DFT results

With r2SCAN, we obtain for RuAg2CuO4 in P2/m (on the lattice of FeAg2CuO4) a mean nearest-neighbour distance of 1.978 angstrom and an average Ru-site bond length (6 nearest neighbors) of 1.968 angstrom. With PBEsol, we obtain for CsKMoBr6 in F-43m (on the lattice of CsKUBr6) a mean nearest-neighbour distance of 2.828 angstrom and an average Mo-site bond length (6 nearest neighbors) of 2.535 angstrom. With r2SCAN, we obtain for Ag5Pd3 in P2/m (lattice fixed to that of Ag5Cu3) a mean nearest-neighbour distance of 2.703 angstrom and a d_avg (Pd site to first-shell neighbours) of 2.758 angstrom. With r2SCAN, we obtain for TaNb5Mo6 in Immm ((100)-plane biaxial strain: +3%, cell clamped out of plane) a mean nearest-neighbour distance of 2.817 angstrom, a smallest first-neighbour distance of tantalum of 2.818 angstrom and a longest Ta–X distance (X = first-shell neighbor) of 2.872 angstrom.